Computed values

SrPdAl3 (space group I4mm), (100) surface, 6.5 Å film; r2SCAN; surface energy σ: 1.05 J/m^2
PdAu3Sn6(11-20) (space group P3m1), 4.5 Å slab; r2SCAN; surface energy σ: 0.58 J/m^2
SrZn3(100) (space group Pmmn), 4.3 Å slab; r2SCAN+SOC; surface energy σ: 0.86 J/m^2
HfTaGe(100) (space group I4/mmm), 7.7 Å slab; r2SCAN+D3(BJ)-ATM; surface energy σ: 2.71 J/m^2
Sc6NiGa5(010) (space group Cmmm), 20.8 Å slab; LDA (remark: doubtful: it includes the strain energy of another functional's geometry); surface energy σ: 1.44 J/m^2
Sc2PdCu(110) (space group P4/mmm), 9.2 Å slab; PET-OMAD-S (machine-learned potential); surface energy σ: 1.24 J/m^2
ordered InP0.5As0.5(110) (space group Pmn21), 8.2 Å slab; revTPSS (remark: doubtful: it includes the strain energy of another functional's geometry); surface energy σ: 0.67 J/m^2
NbWPd2Si2(010) (space group P21/m), 3.7 Å slab; r2SCAN+SOC (remark: doubtful: it includes the strain energy of another functional's geometry); surface energy σ: 2.10 J/m^2
Au2Sb(0001) (space group P63/mmc), 17.1 Å slab; PBEsol; surface energy σ: 1.25 J/m^2
BaRh2In(11-20) (space group R-3m), 6.9 Å slab; r2SCAN; surface energy σ: 1.00 J/m^2
SrPb2Te3(11-20) (space group P-3m1), 4.6 Å slab; r2SCAN; surface energy σ: 0.29 J/m^2
B2 ScIr (space group Pm-3m), (110) surface, 6.8 Å film; HSE06 (remark: doubtful: it includes the strain energy of another functional's geometry); surface energy σ: 2.12 J/m^2
Al3B2As5 (space group R3m), (11-20) surface, 7.5 Å film; r2SCAN; surface energy σ: 0.64 J/m^2
Pt3Ni2Al(010) (space group Cmmm), 17.4 Å slab; EAM (force field); surface energy σ: 2.03 J/m^2
ZrRhAs(010) (space group Pnma), 3.9 Å slab; MACE-MPA-0 (machine-learned potential); surface energy σ: 1.56 J/m^2
Ba2In (space group Pnma), (100) surface, 11.7 Å film; PBEsol; surface energy σ: 0.43 J/m^2